adsorbate-free Cu(111), surface Cu atom (bonded to 9 Cu, and to C of the adsorbate; level with the adsorbate-free surface's top heavy atom) beside the adsorbed product of the step aniline → NHPh* + H* (aniline dissociates at a bond to H), surface coverage 1.14 nm⁻²
functional: r2SCAN ΔSCF on r2SCAN+rVV10 geometries
remark: its lab check passed, but had no case like this; the product may have lower forms
Cu 2p3/2 binding energy (referenced to the Fermi level, calibrated to one measured line): 932.72 eV
Cu 2p3/2 binding energy shift relative to the substrate peak: -0.08 eV
ΔBE_initial(Cu 2p3/2) vs. substrate peak: -0.25 eV
final-state term of ΔE_B(Cu 2p3/2) relative to the substrate peak: 0.17 eV